Q: What does r²SCAN+rVV10 give for monoclinic Tl2(SeH)Cl (P2_1/m, No. 11)?
A: The field gradient Vzz (H) is 1.75 ×10²¹ V/m², the field gradient's asymmetry (H) is 0.01, the quadrupole coupling size (H) is 0.121 MHz, the highest NQR line (H) is 0.091 MHz, the field gradient Vzz (Se) is 36.9 ×10²¹ V/m² and the field gradient's asymmetry (Se) is 0.02.

Q: What does r²SCAN+rVV10 give for monoclinic Ba2ZnBiAs (P2_1/m, No. 11)?
A: The field gradient Vzz (Zn) is 11.0 ×10²¹ V/m², the field gradient's asymmetry (Zn) is 0.60, the quadrupole coupling size (Zn) is 32.3 MHz, the highest NQR line (Zn) is 9.13 MHz, the field gradient Vzz (Bi) is 25.6 ×10²¹ V/m² and the field gradient's asymmetry (Bi) is 1.

Task: estimate the DFT (r2SCAN) result for tetragonal ZrCu4Zn8 (I4/mmm, No. 139).
Answer: field gradient Vzz (Zr) 4.06 ×10²¹ V/m², field gradient's asymmetry (Zr) 0.00, quadrupole coupling size (Zr) 17.3 MHz, highest NQR line (Zr) 5.18 MHz, field gradient Vzz (Cu) 1.79 ×10²¹ V/m² and field gradient's asymmetry (Cu) 0.88

Q: What does DFT (r2SCAN) give for orthorhombic LaSiAs3 (Pbca, No. 61)?
A: The field gradient Vzz (La) is 4.85 ×10²¹ V/m², the field gradient's asymmetry (La) is 0.40, the quadrupole coupling size (La) is 24.2 MHz, the highest NQR line (La) is 5.09 MHz, the field gradient Vzz (Si) is -2.15 ×10²¹ V/m² and the field gradient's asymmetry (Si) is 0.62.

Task: estimate the DFT (r2SCAN) result for tetragonal Nb2MnSi2 (P4/mbm, No. 127).
Answer: field gradient Vzz (Nb) -1.96 ×10²¹ V/m², field gradient's asymmetry (Nb) 0.62, quadrupole coupling size (Nb) 15.2 MHz, highest NQR line (Nb) 2.45 MHz, field gradient Vzz (Mn) -0.36 ×10²¹ V/m² and field gradient's asymmetry (Mn) 0.00

Q: What does DFT (r2SCAN) give for Cr2N (P-31m)?
A: The field gradient Vzz (Cr) is 2.44 ×10²¹ V/m², the field gradient's asymmetry (Cr) is 0.27, the quadrupole coupling size (Cr) is 8.85 MHz and the highest NQR line (Cr) is 4.48 MHz.

Q: What does r²SCAN+rVV10 give for Cd2GeI6 (R-3m)?
A: The field gradient Vzz (Cd) is -0.071 ×10²¹ V/m², the field gradient's asymmetry (Cd) is 0.00, the field gradient Vzz (Ge) is 0.40 ×10²¹ V/m², the field gradient's asymmetry (Ge) is 0.00, the quadrupole coupling size (Ge) is 1.89 MHz and the highest NQR line (Ge) is 0.315 MHz.

Q: What does r²SCAN+U give for V2SiO4 (Fd-3m)?
A: The field gradient Vzz (V) is 1.21 ×10²¹ V/m², the field gradient's asymmetry (V) is 0.03, the quadrupole coupling size (V) is 1.52 MHz, the highest NQR line (V) is 0.326 MHz, the field gradient Vzz (Si) is 0.21 ×10²¹ V/m² and the field gradient's asymmetry (Si) is 0.36.